DFT results

With r2SCAN with the coupling to phonons, we obtain for MgNb6In2 [I4/mmm] (spin-orbit: if heavy) a Sommerfeld constant from r2SCAN with any spin-orbit coupling correction included of 29.75 mJ/(mol K²).
Calculations on Y2PtIn8 [P4/mmm] with Eliashberg theory (on r2SCAN's linear response, with PBEsol's spin-orbit correction) yield a Sommerfeld constant from r2SCAN with any spin-orbit coupling correction included of 13.56 mJ/(mol K²), an anisotropic Eliashberg Tc with the r2SCAN functional (incl. SOC correction, if any) of 0.3 K, a λ of 0.42, a superconducting transition temperature from isotropic Eliashberg theory of 0.3 K, an intrinsic London penetration depth from r²SCAN, with any correction for spin-orbit coupling of 52 nm and a coherence length ξ of the defect-free superconductor from r2SCAN, with any correction for spin-orbit interaction of 2469 nm.
Calculations on BaZnGa [P6/mmm] (spin-orbit: if heavy) with r2SCAN with the coupling to phonons yield a Sommerfeld constant from r2SCAN with any spin-orbit coupling correction included of 7.09 mJ/(mol K²).
With r2SCAN with the coupling to phonons, we obtain for LiPdH2 [P4/mmm] (spin-orbit: if heavy) a Sommerfeld constant from r2SCAN with any spin-orbit coupling correction included of 1.39 mJ/(mol K²).
Calculations on Ti3ON [R-3] (spin-orbit: if heavy) with r2SCAN with the coupling to phonons yield a Sommerfeld constant from r2SCAN with any spin-orbit coupling correction included of 11.47 mJ/(mol K²).
With r2SCAN with the coupling to phonons, we obtain for In3Se4 [Fd-3m] (spin-orbit: if heavy) a Sommerfeld constant from r2SCAN with any spin-orbit coupling correction included of 10.15 mJ/(mol K²).
With Eliashberg theory (on r2SCAN's linear response, with PBEsol's spin-orbit correction), we obtain for ScHf2N2 [Immm] a Sommerfeld constant from r2SCAN with any spin-orbit coupling correction included of 8.63 mJ/(mol K²), an anisotropic Eliashberg Tc with the r2SCAN functional (incl. SOC correction, if any) of 4.7 K, a λ of 0.59, a superconducting transition temperature from isotropic Eliashberg theory of 3.7 K, a relative spread of the superconducting gap over the Fermi surface (r2SCAN, with any SOC correction) of 86 % and an intrinsic London penetration depth from r²SCAN, with any correction for spin-orbit coupling of 58 nm.
With r2SCAN with the coupling to phonons, we obtain for Mo19Si5 [Pmmm] (spin-orbit: if heavy) a Sommerfeld constant from r2SCAN with any spin-orbit coupling correction included of 43.43 mJ/(mol K²).
With r2SCAN with the coupling to phonons, we obtain for Fe4RuSi5 [R-3m] (spin-orbit: if heavy) a Sommerfeld constant from r2SCAN with any spin-orbit coupling correction included of 1.54 mJ/(mol K²).
Calculations on Ba4Al4Ge3Si [P63/mmc] with r2SCAN with the coupling to phonons yield a Sommerfeld constant from r2SCAN with any spin-orbit coupling correction included of 24.30 mJ/(mol K²).
With r2SCAN with the coupling to phonons, we obtain for LaY2Al9 [R-3m] a Sommerfeld constant from r2SCAN with any spin-orbit coupling correction included of 14.97 mJ/(mol K²).
With r2SCAN with the coupling to phonons, we obtain for NiCu7 [Fm-3m] a Sommerfeld constant from r2SCAN with any spin-orbit coupling correction included of 6.08 mJ/(mol K²).